Computed values

compound & case & theory & remark & C_Q (e²qQ/h) of ¹⁷O [MHz] \\
\hline
amorphous InGaZnO4 of low density (5.53 g/cm³) & O atom (bonded to 1 In, 1 Ga and 1 Zn; to 2 In, 1 Ga and 1 Zn without the defect; 2.75 Å from the defect) at an O vacancy (charge +2; the missing O was bonded to 2 In and 1 Ga; nearest metals In at 2.1 Å, In at 2.5 Å, Ga at 2.6 Å, Ga at 3.2 Å and Zn at 3.6 Å) & LAK on r2SCAN geometries & such values missed their lab check; a learned potential made the glass; includes a lasting rearrangement of the glass & 4.35 \\